At the PBE+D4 level, Al4Ba2AsP3 (space group P2_1) (ε_[100] = -0.5%, uniaxial) shows a conduction-band effective mass of 0.49 m0.
At the PBEsol+D3 level, MgSnO2 (space group P4mm) shows a conduction-band effective mass of 0.50 m0.
At the DFT (PBE) level, Ta2O5 (space group Cm) (+3% uniaxial strain along [001]) shows a conduction-band effective mass of 2.35 m0.
At the DFT (PBEsol) level, ordered Sn0.5Si0.5O2 (space group F-43m) shows a conduction-band effective mass of 0.47 m0.
At the DFT (LDA) level, K2TiCl6 (space group P21/c) (remark: doubtful) shows a conduction-band effective mass of 3.13 m0.
At the DFT (PBEsol) level, GeSi5 (space group P2/m) (remark: doubtful) shows a conduction-band effective mass of 0.26 m0.
At the PBE+D3(BJ) level, Ca4AsI5 (space group I4/mmm) shows a conduction-band effective mass of 0.43 m0.
According to SCAN, ScInN2 (space group Pm) has a conduction-band effective mass of 0.38 m0.
At the DFT (PBEsol) level, Al6GaSb7 (space group I-4m2) (under biaxial strain of -0.5% in the (001) plane) (remark: doubtful) shows a conduction-band effective mass of 0.15 m0.
According to DFT (r2SCAN), Mg5PbS3Se3 (space group Cm) has a conduction-band effective mass of 0.97 m0.
According to DFT (PBEsol), TiHfPb2O6 (space group P4mm) (under biaxial strain of -1.6% in the (110) plane) (remark: doubtful) has a conduction-band effective mass of 0.91 m0.
At the mBJ level, Zr2GeSiO8 (space group C2/m) shows a conduction-band effective mass of 0.59 m0.